Q: What does r²SCAN+rVV10 give for trigonal NaAgSc₂O₄ (sodium silver scandium oxide) (space group No. 164)?
A: The volumetric mass density is 4.71 g/cm^3, the energy above the convex hull of competing phases is 1 meV atom⁻¹ and the E_coh per atom is 5.86 eV per atom.

Q: What does r²SCAN+rVV10 give for rhombohedral TlLaCd₂Se₄ (thallium lanthanum cadmium selenide) (space group No. 166)?
A: The volumetric mass density is 6.08 g/cm^3 and the E_coh per atom is 3.65 eV per atom.

Task: estimate the r²SCAN result for triclinic MoSe₂O₇ (space group No. 1).
Answer: volumetric mass density 4.10 g/cm^3, energy above the convex hull of competing phases 45 meV atom⁻¹ and E_coh per atom 4.26 eV per atom

Q: What does r²SCAN give for monoclinic Ca₂ScNbO₆ (calcium scandium niobium oxide) (space group No. 12)?
A: The volumetric mass density is 4.23 g/cm^3, the energy above the convex hull of competing phases is 23 meV atom⁻¹ and the E_coh per atom is 6.57 eV per atom.

Q: What does GGA-PBE give for rhombohedral Cu₃TaSe₃S (space group No. 160)?
A: The volumetric mass density is 5.79 g/cm^3, the energy above the convex hull of competing phases is -1 meV atom⁻¹ and the E_coh per atom is 4.25 eV per atom.

Q: What does GGA-PBEsol give for trigonal SnNb₂CCl₂ (space group No. 164)?
A: The volumetric mass density is 5.61 g/cm^3 and the electronic density of states at the Fermi level N(E_F) is 0.28 per eV per atom.

Task: estimate the r²SCAN+rVV10 result for hexagonal Tl₃PO₄ (thallium(I) orthophosphate) (space group No. 173).
Answer: volumetric mass density 7.90 g/cm^3, energy above the convex hull of competing phases -184 meV atom⁻¹ and E_coh per atom 4.45 eV per atom

Q: What does r²SCAN give for tetragonal ordered Sr₀.₅Ca₀.₅Cu₂Si₂ (space group No. 123)?
A: The volumetric mass density is 4.93 g/cm^3, the energy above the convex hull of competing phases is 11 meV atom⁻¹, the E_coh per atom is 4.21 eV per atom and the electronic density of states at the Fermi level N(E_F) is 0.29 per eV per atom.

Task: estimate the r²SCAN result for Pd4Be3 (space group I4/mmm).
Answer: volumetric mass density 9.22 g/cm^3, energy above the convex hull of competing phases -3 meV atom⁻¹, E_coh per atom 4.54 eV per atom and electronic density of states at the Fermi level N(E_F) 0.19 per eV per atom

Task: estimate the r²SCAN result for hexagonal Mo₄P₃Se (space group No. 187).
Answer: volumetric mass density 7.70 g/cm^3, energy above the convex hull of competing phases 140 meV atom⁻¹, E_coh per atom 4.93 eV per atom and electronic density of states at the Fermi level N(E_F) 0.35 per eV per atom

Q: What does r²SCAN give for Re (space group R-3m)?
A: The volumetric mass density is 21.03 g/cm^3, the E_coh per atom is 7.53 eV per atom and the electronic density of states at the Fermi level N(E_F) is 0.619 per eV per atom.
In experiments on Re (P63/mmc), the cohesive energy is 774 kJ/mol, or 8.02 eV per atom (0 K). In experiments on Re (hex, P63/mmc), the density is 21 g/cm³.

Q: What does r²SCAN+U give for rhombohedral Ni₃MnO₆ (nickel manganese oxide) (space group No. 146)?
A: The volumetric mass density is 5.85 g/cm^3 and the energy above the convex hull of competing phases is 20 meV atom⁻¹.

Task: estimate the r²SCAN+rVV10 result for triclinic NaI₃Br₃ (space group No. 1).
Answer: volumetric mass density 4.36 g/cm^3 and E_coh per atom 1.96 eV per atom

Task: estimate the r²SCAN+rVV10 result for monoclinic Sn₂P₂Se₆ (tin hexaselenohypodiphosphate) (space group No. 14).
Answer: volumetric mass density 4.97 g/cm^3, energy above the convex hull of competing phases 12 meV atom⁻¹ and E_coh per atom 3.32 eV per atom
As measured, it has a density of 5.056 g/cm³ (single crystal, calculated from X-ray cell).

Task: estimate the r²SCAN+rVV10 result for TlZnMoO4(OH) (space group P21).
Answer: volumetric mass density 5.67 g/cm^3 and E_coh per atom 4.62 eV per atom

Task: estimate the r²SCAN result for monoclinic KFeSe₂ (potassium iron selenide) (space group No. 12).
Answer: volumetric mass density 3.64 g/cm^3, energy above the convex hull of competing phases 11 meV atom⁻¹ and E_coh per atom 3.56 eV per atom